monoclinic hafnium oxide, Y–W defect pair (Y_Hf–W_Hf), q = 0, S = 1/2, approximately C1 symmetry; PBEsol on HSE06 geometries; combined contribution of all hafnium atoms to the net spin magnetisation 0.06 electrons; combined contribution of all oxygen atoms to the net spin magnetisation 0.26 electrons; combined contribution of all tungsten atoms to the net spin magnetisation 0.68 electrons; combined contribution of all yttrium atoms to the net spin magnetisation 0.00 electrons